{"compound": "the gas-phase reaction YCp2(CF3) → YCp2 + CF3", "method": "CCSD(T)//PBE0-D3(BJ)", "remark": "not checked against measurements; the program warned about an electronic state", "BDE_298 [kJ/mol]": 370.0}
{"compound": "gas-phase reaction Mo(OiPr)4 → Mo(OiPr)3 + OiPr", "method": "ωB97M(2)//PBE0-D3(BJ)", "remark": "not checked against measurements; a ground state's spin is unsure", "BDE_298 [kJ/mol]": 337.4}
{"compound": "the gas-phase reaction MoMe5 → MoMe4 + Me", "method": "PBE0-D3(BJ)", "BDE_298 [kJ/mol]": 123.1, "entropy change of the reaction at 298 K and 1 bar [J/(mol K)]": 153}
{"compound": "gas-phase reaction NbEt5 → NbEt4 + Et", "method": "CCSD(T)//PBE0-D3(BJ)", "remark": "not checked against measurements", "BDE_298 [kJ/mol]": 196.4}
{"compound": "gas-phase reaction GeCl2(CO) → GeCl2 + CO", "method": "CCSD(T)//PBE0-D3(BJ)", "remark": "not checked against measurements; a ligand is only loosely held", "BDE_298 [kJ/mol]": 6.7}
{"compound": "gas-phase reaction SbCl2(OtBu) → SbCl2 + OtBu", "method": "ωB97M-V//PBE0-D3(BJ)", "remark": "not checked against measurements", "BDE_298 [kJ/mol]": 300.5, "Gibbs energy change on reaction at 298 K and 1 bar [kJ/mol]": 246, "Gibbs energy change on reaction at 500 K and 1 bar [kJ/mol]": 207, "Gibbs energy change on reaction at 700 K and 1 bar [kJ/mol]": 168}
{"compound": "gas-phase reaction Zr(NMe2)3(OH) → Zr(NMe2)3 + OH", "method": "ωB97M(2)//PBE0-D3(BJ)", "remark": "not checked against measurements", "BDE_298 [kJ/mol]": 532.6}
{"compound": "the gas-phase reaction In(NH2) → In + NH2", "method": "PBE0-D3(BJ)", "remark": "not checked against measurements; spin-orbit coupling is treated only roughly", "BDE_298 [kJ/mol]": 289.7, "entropy change of the reaction at 298 K and 1 bar [J/(mol K)]": 107}
{"compound": "gas-phase reaction WCl5(NEt2) → WCl5 + NEt2", "method": "PBE0-D3(BJ)", "remark": "not checked against measurements; spin-orbit coupling is treated only roughly", "BDE_298 [kJ/mol]": 194.5, "entropy change of the reaction at 298 K and 1 bar [J/(mol K)]": 204}
{"compound": "gas-phase reaction SbH2(NEtMe) → SbH2 + NEtMe", "method": "ωB97M-V//PBE0-D3(BJ)", "remark": "not checked against measurements", "BDE_298 [kJ/mol]": 197.7, "Gibbs energy change on reaction at 298 K and 1 bar [kJ/mol]": 145, "Gibbs energy change on reaction at 500 K and 1 bar [kJ/mol]": 110, "Gibbs energy change on reaction at 700 K and 1 bar [kJ/mol]": 76}
{"compound": "gas-phase reaction In(SiH3)3 → In(SiH3)2 + SiH3", "method": "ωB97M(2)//PBE0-D3(BJ)", "remark": "not checked against measurements", "BDE_298 [kJ/mol]": 256.9}
{"compound": "gas-phase reaction Ir(MeCp)(CO)2 → Ir(MeCp)(CO) + CO", "method": "CCSD(T)//PBE0-D3(BJ)", "remark": "not checked against measurements; a ground state's spin is unsure", "BDE_298 [kJ/mol]": 282.8}
{"compound": "the gas-phase reaction AuCl(N2) → AuCl + N2", "method": "PBE0-D3(BJ)", "remark": "this method missed its lab check", "BDE_298 [kJ/mol]": 117.6, "entropy change of the reaction at 298 K and 1 bar [J/(mol K)]": 142}
{"compound": "gas-phase reaction Ti(NHMe)(OMe)3 → Ti(OMe)3 + NHMe", "method": "CCSD(T)//PBE0-D3(BJ)", "remark": "not checked against measurements", "BDE_298 [kJ/mol]": 317.8}
{"compound": "gas-phase reaction BMe3(NCMe) → BMe3 + MeCN", "system": "NCMe: acetonitrile", "method": "r²SCAN-D4//PBE0-D3(BJ)", "remark": "this method missed its lab check", "BDE_298 [kJ/mol]": 22.7}
{"compound": "gas-phase reaction AsEtCl2 → AsCl2 + Et", "method": "CCSD(T)//PBE0-D3(BJ)", "BDE_298 [kJ/mol]": 257.8}
{"compound": "gas-phase reaction HfCl3(NSi2H6) → HfCl3 + NSi2H6", "system": "NSi2H6: disilylamido", "method": "CCSD(T)//PBE0-D3(BJ)", "remark": "not checked against measurements", "BDE_298 [kJ/mol]": 490.2}
{"compound": "gas-phase reaction AlMe2(NHEt) → AlMe2 + NHEt", "method": "r²SCAN-D4//PBE0-D3(BJ)", "remark": "not checked against measurements", "BDE_298 [kJ/mol]": 398.1}
{"compound": "gas-phase reaction MgCp2(NHMe2) → MgCp2 + HNMe2", "method": "CCSD(T)//PBE0-D3(BJ)", "remark": "not checked against measurements", "BDE_298 [kJ/mol]": 51.1}
{"compound": "gas-phase reaction GeH2Cl2 → GeHCl2 + H", "method": "r²SCAN-D4//PBE0-D3(BJ)", "BDE_298 [kJ/mol]": 322.2}
{"compound": "gas-phase reaction GaCl2(OSiH3) → GaCl(OSiH3) + Cl", "method": "PBE0-D3(BJ)", "remark": "not checked against measurements", "BDE_298 [kJ/mol]": 401.2, "entropy change of the reaction at 298 K and 1 bar [J/(mol K)]": 133}
{"compound": "gas-phase reaction PMe2(NHtBu) → PMe2 + NHtBu", "method": "ωB97M(2)//PBE0-D3(BJ)", "remark": "not checked against measurements", "BDE_298 [kJ/mol]": 325.4}
{"compound": "gas-phase reaction AgCl(PH3) → AgCl + PH3", "method": "CCSD(T)//PBE0-D3(BJ)", "remark": "not checked against measurements", "BDE_298 [kJ/mol]": 133.3}
{"compound": "gas-phase reaction Ni(CO)3(PF3) → Ni(CO)2(PF3) + CO", "method": "CCSD(T)//PBE0-D3(BJ)", "remark": "the program warned about an electronic state", "BDE_298 [kJ/mol]": 136.6}